CH3NH3SnI3 [Pm] | r2SCAN shifted to the HSE06 gap + spin-orbit coupling | index of refraction at 12° to the a-axis for a wavelength of 589 nm 2.78 | refractive index along the b axis at 589 nm 2.90 | n(589 nm) at 16° from c 2.76
CsAgCu2I4 [I222] | r2SCAN+rVV10 shifted to the HSE06 gap | index of refraction for a-polarized light (589 nm) 2.14 | refractive index along the b axis at 589 nm 2.05 | n_c(589 nm) 2.05
Sr2InRhO6 [P21/c] | r2SCAN shifted to the HSE06 gap | index of refraction at 51° to the a-axis for a wavelength of 589 nm 2.41 | n(589 nm) at 38° from c 2.63 | refractive index at 589 nm for light polarized at 42° to b 3.08
monoclinic copper oxyselenite | r2SCAN shifted to the HSE06 gap | n(589 nm) at 19° from c 2.08 | refractive index along the b axis at 589 nm 2.10 | index of refraction at 19° to the a-axis for a wavelength of 589 nm 2.11
Rb2CeSb2O6 [C2/m] | r2SCAN+rVV10 shifted to the HSE06 gap | n_c(589 nm) 1.86 | refractive index along the b axis at 589 nm 1.98 | refractive index at 589 nm normal to the bc plane 2.01
K2BiScTe4 [P2/m] | r2SCAN+rVV10 shifted to the HSE06 gap | refractive index at 589 nm nearly normal to the ab plane 3.05 | refractive index along the b axis at 589 nm 4.21 | index of refraction at 3° to the a-axis for a wavelength of 589 nm 4.26
hafnium selenite [P21/c] | r2SCAN shifted to the HSE06 gap | n(589 nm) at 9° from c 1.77 | refractive index along the b axis at 589 nm 1.90 | index of refraction at 589 nm approximately perpendicular to the bc-plane 1.93
InSnBr2Cl [Imm2] | r2SCAN+rVV10 shifted to the HSE06 gap | index of refraction for a-polarized light (589 nm) 2.75 | refractive index along the b axis at 589 nm 2.69 | n_c(589 nm) 2.88
Ba2MnO3 [C2/c] | r2SCAN+U shifted to the HSE06 gap | index of refraction at 14° to the a-axis for a wavelength of 589 nm 2.06 | n(589 nm) at 11° from c 2.07 | refractive index along the b axis at 589 nm 2.09
FrK2At3 [P-3m1] | r2SCAN+rVV10 shifted to the HSE06 gap | ordinary-ray index of refraction at a wavelength of 589 nm 1.87 | n_c(589 nm) 1.88
KNa4CuO2S [P4/mmm] | r2SCAN shifted to the HSE06 gap | ordinary-ray index of refraction at a wavelength of 589 nm 1.80 | n_c(589 nm) 1.83
CsNaB2Br8 [P-3] | r2SCAN+rVV10 shifted to the HSE06 gap | ordinary-ray index of refraction at a wavelength of 589 nm 1.84 | n_c(589 nm) 1.83
MgGa2SiAs4 [I-42m] | r2SCAN shifted to the HSE06 gap | ordinary-ray index of refraction at a wavelength of 589 nm 3.58 | n_c(589 nm) 3.73
bismuth sulfate [P21/c] | r2SCAN shifted to the HSE06 gap | n(589 nm) at 7° from c 1.78 | index of refraction at 589 nm approximately perpendicular to the bc-plane 1.80 | refractive index along the b axis at 589 nm 1.80
MgTi3O6 [R-3] | r2SCAN+U shifted to the HSE06 gap | ordinary-ray index of refraction at a wavelength of 589 nm 2.55 | n_c(589 nm) 1.80
Cs2AgFe3F12 [P-1] | r2SCAN+U shifted to the HSE06 gap | n_c(589 nm) 1.55 | refractive index at 589 nm for light polarized at 31° to b 1.57 | refractive index at 589 nm normal to the bc plane 1.66